## WCl5 on clean Cu(111), coverage 1.14 per nm², intact
rev-vdW-DF2 results
length of the shortest adsorbate-to-surface W-Cu bond: 2.56 Å

## bare α-Al2O3(0001), ordered monolayer of the alcohol C10H5F17O (R-OH → RO* + H*, R = 1H,1H,2H,2H-perfluorodecyl, H* on a surface anion), 3.41 molecules per nm², 2 per cell
rev-vdW-DF2 results
remark: this kind of calculation missed its lab check; such changes were mostly too negative
ΔWF upon coating (vacuum-level offset, band bending not included): 1.02 eV

## CCHCHCHC on (010)-oriented ScSi with a mixed Sc/Si terminating layer (crystal axes chosen so that c < a < b)
rev-vdW-DF2 results
remark: this method missed its lab check
formation energy with CH4(g) and H2(g) as reference states: 5.78 eV

## third transition state in the aqueous cleavage of the Si-O bond of Si(OSiH3)2(OH)-OSiH3 (a cluster model of SiO2) by HF with H3PO4, 3 further explicit waters, etchant at 1 mol/L, its parts already together, associative path; at this point: Si-O breaks
B3LYP-D4/C-PCM results
Si-O bond distance (bond to the leaving group): 2.274 Å
magnitude of the imaginary wavenumber: 122 cm^-1